First-principles data

FeCo7 (space group P-6m2), (11-20) surface, 4.9 Å film by HSE06 hybrid DFT => net magnetic moment μ 2.1 μB per atom
SnAg2RaS4(0 1 0) surface (space group I222), 10.8 Å thick by HSE12s (remark: doubtful: it includes the strain energy of another functional's geometry) => surface energy σ 0.2 J m-2